Computed values

Q: What does DFT (r2SCAN) give for orthorhombic MoCoB in Pnma, no. 62?
A: The lowest plasmon energy is 23.94 eV and the hyperbolic bandwidth is 0.00 eV.

Q: What does DFT (r2SCAN) give for tetragonal Ir5Ga4Al in P4/mmm, no. 123?
A: The lowest plasmon energy is 20.21 eV and the hyperbolic bandwidth is 0.00 eV.

Q: What does DFT (r2SCAN) give for face-centered cubic gold?
A: The lowest plasmon energy is 22.71 eV.

Q: What does DFT (r2SCAN) give for hexagonal LaNi2Cu3 in P6/mmm, no. 191?
A: The lowest plasmon energy is 7.30 eV.

Q: What does r2SCAN+rVV10 give for tetragonal Ag2TaSe4 in P-42m, no. 111?
A: The lowest plasmon energy is 0.91 eV and the transparency window width above the plasmon energy is 0.41 eV.

Task: estimate the DFT (r2SCAN) result for orthorhombic Ru3Al2B2 in Cmmm, no. 65.
Answer: lowest plasmon energy 23.90 eV and hyperbolic bandwidth 0.00 eV

Q: What does DFT (r2SCAN) give for Sc4MgIr5 in P4/mmm?
A: The lowest plasmon energy is 12.10 eV.

Q: What does DFT (r2SCAN) give for tetragonal HfNi4As2 in P4_2/mnm, no. 136?
A: The lowest plasmon energy is 19.30 eV and the hyperbolic bandwidth is 0.00 eV.

Q: What does DFT (r2SCAN) give for V8GaC4 in C2/m?
A: The lowest plasmon energy is 17.19 eV and the hyperbolic bandwidth is 0.00 eV.

Task: estimate the DFT (r2SCAN) result for cubic Mg6Ni16Ge7 in Fm-3m, no. 225.
Answer: lowest plasmon energy 18.14 eV

Q: What does DFT (r2SCAN) give for orthorhombic Ca2Pd2Cd in Immm, no. 71?
A: The lowest plasmon energy is 7.64 eV and the hyperbolic bandwidth is 0.00 eV.

Q: What does DFT (r2SCAN) give for tetragonal Mg2Ir5GaB2 in P4/mbm, no. 127?
A: The lowest plasmon energy is 21.84 eV and the hyperbolic bandwidth is 0.00 eV.

Q: What does DFT (r2SCAN) give for tetragonal BaRh2GeAs in I4mm, no. 107?
A: The lowest plasmon energy is 15.14 eV and the hyperbolic bandwidth is 0.00 eV.

Q: What does DFT (r2SCAN) give for tetragonal YRu2SiP in I4mm, no. 107?
A: The lowest plasmon energy is 18.99 eV and the hyperbolic bandwidth is 0.00 eV.

Q: What does DFT (r2SCAN) give for orthorhombic Ti3C in Immm, no. 71?
A: The lowest plasmon energy is 14.99 eV and the hyperbolic bandwidth is 0.00 eV.

Task: estimate the DFT (r2SCAN) result for cubic Mg8Rh4B in Fd-3m, no. 227.
Answer: lowest plasmon energy 12.44 eV

Q: What does DFT (r2SCAN) give for HfTaW in Imma?
A: The lowest plasmon energy is 20.04 eV and the hyperbolic bandwidth is 0.00 eV.

Task: estimate the DFT (r2SCAN) result for cubic Co7NiSi16 in Fm-3m, no. 225.
Answer: lowest plasmon energy 20.41 eV

Task: estimate the DFT (r2SCAN) result for orthorhombic CePt in Cmcm, no. 63.
Answer: lowest plasmon energy 11.50 eV and hyperbolic bandwidth 0.00 eV

Task: estimate the DFT (r2SCAN) result for cubic Ti3SnH in Pm-3m, no. 221.
Answer: lowest plasmon energy 16.61 eV

Q: What does DFT (r2SCAN) give for Co2AlB2 in Cmmm?
A: The lowest plasmon energy is 15.16 eV.

Task: estimate the DFT (r2SCAN) result for Li2PtGa in F-43m.
Answer: lowest plasmon energy 12.68 eV

Q: What does DFT (r2SCAN) give for A15 Mo3Ge in Pm-3n, no. 223?
A: The lowest plasmon energy is 21.93 eV.

Task: estimate the DFT (r2SCAN) result for Pd3Pt4Zn in C2/m.
Answer: lowest plasmon energy 23.73 eV

Q: What does DFT (r2SCAN) give for Ti3AlC2 in P63/mmc?
A: The lowest plasmon energy is 12.75 eV and the hyperbolic bandwidth is 0.00 eV.

Task: estimate the DFT (r2SCAN) result for YbAgGe in P-62m.
Answer: lowest plasmon energy 14.27 eV and hyperbolic bandwidth 0.00 eV

Task: estimate the DFT (r2SCAN) result for cubic Hf6Pd7Al16 in Fm-3m, no. 225.
Answer: lowest plasmon energy 17.35 eV

Q: What does DFT (r2SCAN) give for epsilon1-copper germanide in Pmmn, no. 59?
A: The lowest plasmon energy is 16.39 eV.

Task: estimate the DFT (r2SCAN) result for Pd2PtSn in P4/mmm.
Answer: lowest plasmon energy 21.52 eV and hyperbolic bandwidth 0.00 eV

Q: What does DFT (r2SCAN) give for hexagonal SrHgCd in P-6m2, no. 187?
A: The lowest plasmon energy is 2.06 eV and the transparency window width above the plasmon energy is 0.00 eV.

Q: What does DFT (r2SCAN) give for orthorhombic PdCu5Ga2 in Pbam, no. 55?
A: The lowest plasmon energy is 15.29 eV.

Q: What does DFT (r2SCAN) give for rhombohedral MgNi4Al3 in R-3m, no. 166?
A: The lowest plasmon energy is 16.82 eV.